compound, space group, case, functional, remark, static relative permittivity, expt.
cubic H₆Na₂Pd, Fm-3m, "+3% uniaxial strain along [001], other dimensions held", r²SCAN, -, 7.4, -
ZnSe, R3m, -, GGA-PBEsol, doubtful, 10.1, ZnSe (cubic): static permittivity 9.12 (same clamped and unclamped)
cubic F₆MgSi, Fm-3m, -, N12, -, 4.2, -
trigonal S₂SeSr₃, P-3m1, -, GGA-PBEsol, -, 11.5, -
pyrite-type O₂Zn, -, +0.5% biaxial strain in the (110) plane, GGA-PBEsol, -, 10.7, -
K2Bi2O5, P1, -, r²SCAN, -, 10.7, -
rhombohedral AsBaBiO₆Sr, R3, -, GGA-PBEsol, -, 42.1, -
trigonal Mg₂O₄Si, P-3m1, -, GGA-PBEsol, -, 7.9, "Mg2O4Si (forsterite, Pnma): static permittivity 6.22 (298 K, at 1 MHz)"
Rb2Cu2SSe, Amm2, -, r2SCAN+D3(BJ)-ATM, -, 6.8, -
triclinic HgNa₂SSe₃Sn, P1, -, GGA-PBEsol, doubtful, 11.3, -
hexagonal BaMgOS, P6₃mc, -, GGA-PBEsol, -, 9.7, -
monoclinic Al₂BaO₄, C2, -1.2% uniaxial strain along [001], GGA-PBEsol, -, 12.7, -
hexagonal GaInO₃, P6₃/mmc, -1.5% uniaxial strain along [11-20], r²SCAN, -, 11.7, -
monoclinic La₂O₇Si₂, C2/m, on the lattice of La2Ti2O7, GGA-PBEsol, -, 16.6, -
isokite (CaFMgO₄P), -, +1.12% shear strain between [100] and [010], GGA-PBEsol, -, 12.7, -
CuAl3P2Se2, P-4m2, -, r²SCAN, doubtful, 9.2, -